DFT results

Q: What does r2SCAN with HSE06 band edges give for interstitial hydrogen (H_i) in cubic Zn2Ti3O8 [P4_332] (in the growth that favours it most) (remark: further charges may be stable)?
A: The formation energy with Fermi level at valence band top (charge +1) is -2.58 eV, the formation energy with Fermi level at valence band top (charge 0) is 1.28 eV and the formation energy with Fermi level at valence band top (charge -1) is 6.41 eV.

Task: estimate the r2SCAN with HSE06 band edges result for oxygen on the carbon site (O_C) in 4H-SiC (site 2b at 1/3 2/3 0.44) (remark: further charges may be stable).
Answer: zero phonon line (hole capture at charge +1) 2.17 eV, relaxation energy (hole capture at charge +1) 0.52 eV, mean phonon energy (hole capture at charge +1) 67 meV, lower bound on the Huang Rhys factor (hole capture at charge +1) 7.7, classical barrier to nonradiative capture (hole capture at charge +1) 1.32 eV and emission peak if radiative (hole capture at charge +1) 1.65 eV

Task: estimate the r2SCAN+rVV10 result for the neutral carbon vacancy (V_C) in monoclinic C10H14Cl4CoN4 [C2/c] (site 8f at 0.01 0.33 0.39, C-rich).
Answer: unrelaxed formation energy 8.42 eV and change of net moment 0.0 μB

Task: estimate the DFT (r2SCAN) result for the (100) surface plane of monoclinic RhSiTe [P2_1/c] (Te termination above Rh).
Answer: surface energy 0.66 J/m2

Q: What does DFT (r2SCAN) give for the (100) surface plane of rock salt BaO (BaO termination above BaO)?
A: The surface energy is 0.40 J/m2.

Task: estimate the DFT (r2SCAN) result for the (112) surface plane of tetragonal Ba2Mn3As2O2 [I4/mmm] (half a plane of Mn termination above Ba).
Answer: tensile surface stress averaged over directions 0.2 N/m

Task: estimate the r2SCAN+rVV10 with HSE06 band edges result for Al on Mg's site in MgCd2Se2S [Cmc21] (in the growth that favours it most).
Answer: formation energy with Fermi level in mid gap -0.69 eV

Task: estimate the hybrid DFT (HSE06) result for the (010) surface plane of orthorhombic SrSeO3 [Pnma] (O termination above SrSeO, from the bulk band edges).
Answer: ionization energy 7.31 eV